| compound | space group | case | method | computed band-gap energy [eV] | observed |
|---|---|---|---|---|---|
| BaMgZnAl | F-43m | at 1.5 GPa | HSE06 | 0.0 | - |
| AlBAsSb | R3m | - | HSE12s | 0.0 | - |
| PbBi2SnO6 | R3 | - | r2SCAN | 2.6 | - |
| ZnNbF6 | P312 | at 10 GPa | r2SCAN | 0.0 | - |
| ScCuSe2 | Pnma | - | HSE06 | 1.8 | - |
| MgInGaO4 | R3m | - | MS2 | 2.3 | - |
| SrFeRhP2 | I-4m2 | - | LAK | 0.0 | - |
| Lu4PAsBiSb | P2/m | on the lattice of Sc4PAsBiSb | HSE06 | 0.0 | - |
| CuAl2-type Ta2Ni | I4/mcm | under biaxial strain of +3% in the (001) plane, other dimensions fixed | PBEsol | 0.0 | unstrained Ta2Ni (C16, I4/mcm): band gap 0 eV (a metal, no gap) |
| germanium monotelluride | Pmn21 | - | HSE06 | 0.9 | GeTe (amorphous): optical gap 0.52 eV (298 K, photon energy where absorption coefficient is 100 cm-1) |
| Pt2AgZn | Pmm2 | - | HSE06 | 0.0 | - |
| Tl2PdHgCl6 | C2/m | - | HSE06 | 2.8 | - |